formula; symmetry; method; result
In₄ZnPd₅; #123; r²SCAN; "Zn-site Vzz 0.83 ×10²¹ V/m²; zinc electric field gradient (EFG) asymmetry parameter 0.00; Zn quadrupolar coupling constant CQ (absolute value) 2.45 MHz; max. NQR freq. (Zn) 0.736 MHz"
WI₂Cl₂; #65; r2SCAN+U+rVV10; "W-site Vzz 32.5 ×10²¹ V/m²; tungsten electric field gradient (EFG) asymmetry parameter 0.47; I-site Vzz -50.1 ×10²¹ V/m²; iodine electric field gradient (EFG) asymmetry parameter 0.28; I quadrupolar coupling constant CQ (absolute value) 834 MHz; max. NQR freq. (I) 246 MHz"
Zn₅NiSc; #123; r²SCAN; "Sc-site Vzz -1.38 ×10²¹ V/m²; scandium electric field gradient (EFG) asymmetry parameter 0.00; Sc quadrupolar coupling constant CQ (absolute value) 7.36 MHz; max. NQR freq. (Sc) 1.58 MHz; Ni-site Vzz -0.37 ×10²¹ V/m²; nickel electric field gradient (EFG) asymmetry parameter 0.00"
Al₃PdNb₂; #194; r²SCAN; "Nb-site Vzz -2.85 ×10²¹ V/m²; niobium electric field gradient (EFG) asymmetry parameter 0.00; Nb quadrupolar coupling constant CQ (absolute value) 22.1 MHz; max. NQR freq. (Nb) 3.68 MHz; Pd-site Vzz 5.91 ×10²¹ V/m²; palladium electric field gradient (EFG) asymmetry parameter 0.00"